{"compound": "ZnTiTeO6", "space_group": "P-31c", "method": "r2SCAN shifted to the HSE06 gap", "direct optical absorption onset E_onset at 1 μm⁻¹ [eV]": 4.39, "calculated absorption edge offset above Eg [eV]": 0.27, "direct optical absorption onset E_onset at 10 μm⁻¹ [eV]": 4.61, "optical absorption coefficient for vertical transitions at a wavelength of 589 nm [per μm]": 0.00, "ideal PCE at 0.5 μm absorber thickness (direct transitions only) [%]": 0.0}
{"compound": "Sb2OF8", "space_group": "C2/m", "method": "r2SCAN+rVV10 shifted to the HSE06 gap", "direct optical absorption onset E_onset at 1 μm⁻¹ [eV]": 4.33, "calculated absorption edge offset above Eg [eV]": 0.03, "direct optical absorption onset E_onset at 10 μm⁻¹ [eV]": 6.59, "optical absorption coefficient for vertical transitions at a wavelength of 589 nm [per μm]": 0.00, "ideal PCE at 0.5 μm absorber thickness (direct transitions only) [%]": 0.0}
{"compound": "GaRuF6", "space_group": "R-3", "method": "r2SCAN shifted to the HSE06 gap", "direct optical absorption onset E_onset at 1 μm⁻¹ [eV]": 2.85, "calculated absorption edge offset above Eg [eV]": 0.05, "direct optical absorption onset E_onset at 10 μm⁻¹ [eV]": 4.52, "optical absorption coefficient for vertical transitions at a wavelength of 589 nm [per μm]": 0.00, "ideal PCE at 0.5 μm absorber thickness (direct transitions only) [%]": 2.2}
{"compound": "K3CrO3F3", "space_group": "R3", "method": "r2SCAN shifted to the HSE06 gap", "direct optical absorption onset E_onset at 1 μm⁻¹ [eV]": 4.11, "calculated absorption edge offset above Eg [eV]": 0.10, "direct optical absorption onset E_onset at 10 μm⁻¹ [eV]": 4.17, "optical absorption coefficient for vertical transitions at a wavelength of 589 nm [per μm]": 0.00, "ideal PCE at 0.5 μm absorber thickness (direct transitions only) [%]": 0.0}